TaSi3C4 [P3m1], neutral Ta vacancy defect, supercell size: 32 atoms
functional: DFT (PBE)
remark: doubtful
density of states within about 0.4 eV of the Fermi energy: 0.165 states/eV per atom

PtSnSSe3 [P3m1], substitutional P impurity at the S site, 1-in-4 replacement
functional: r2SCAN+D3(BJ)
density of states within about 0.4 eV of the Fermi energy: 0.146 states/eV per atom

ordered Li9Si1.5Ge2.5 [P3m1]
functional: r2SCAN meta-GGA
density of states within about 0.4 eV of the Fermi energy: 0.195 states/eV per atom

CSi3 [P3m1], As substituting for Si (next to 1 C), 1 in 27
functional: r2SCAN meta-GGA
density of states within about 0.4 eV of the Fermi energy: 0.188 states/eV per atom

Cu2SrGe2 [I4/mmm], neutral Cu vacancy defect, supercell size: 25 atoms
functional: DFT-LDA
density of states within about 0.4 eV of the Fermi energy: 0.364 states/eV per atom

ordered W0.5Mo0.5B2 [P-6m2]
functional: DFT (PBE)
density of states within about 0.4 eV of the Fermi energy: 0.275 states/eV per atom

In2ScYN4 [P4/mmm], neutral Y on the Sc site, supercell size: 32 atoms
functional: TPSS
density of states within about 0.4 eV of the Fermi energy: 0.014 states/eV per atom

VZr3N4 [Cmmm]
functional: DFT (PBE)
density of states within about 0.4 eV of the Fermi energy: 0.395 states/eV per atom
spin polarization ratio near the Fermi energy: 9.83 %
maximum atom-resolved spin moment: 1.261 μ_B